Calculations on perovskite BaZrO₃:Hf (6 Hf_Zr per 8 f.u.) (one quasi-random cell, stress-free, space group P4/mmm) with r2SCAN+rVV10 (remark: not checked against measurements) yield an ECN of Hf of 6, a maximum hafnium offset with respect to its site in the ideal structure of 0.00 Å, an average distance from Zr to its bonded neighbors of 2.093 Å, a d_min of Zr bonds of 2.086 Å, an ECN of Zr of 6 and a maximum zirconium offset with respect to its site in the ideal structure of 0.00 Å.
With r2SCAN+rVV10, we obtain for the antipolar Pbca phase of Hf₀.₅Zr₀.₅O₂ (clamped to the polar phase's (101) plane at +2% biaxial strain, in its own lowest orientation, one quasi-random Hf16Zr16O64 cell) an effective coordination number (ECN) of Hf of 6.8, a mean bond length at Hf sites of 2.151 Å, an effective coordination number (ECN) of Zr of 6.8, a mean bond length at Zr sites of 2.163 Å, an effective coordination number (ECN) of O of 3.4 and a mean bond length at O sites of 2.155 Å.
With r2SCAN+rVV10, we obtain for Hf₀.₅Zr₀.₅O₂ in the tetragonal P42/nmc structure with Se substituted on 6.25% of the anion sites (stress-free, one quasi-random Hf16Zr16O60Se4 cell) (remark: the tetragonal cell is distorted, and is tetragonal only on average) an effective coordination number (ECN) of Hf of 5.8, a mean bond length at Hf sites of 2.111 Å, an effective coordination number (ECN) of Zr of 6.1, a mean bond length at Zr sites of 2.162 Å, an effective coordination number (ECN) of O of 3.2 and a mean bond length at O sites of 2.134 Å.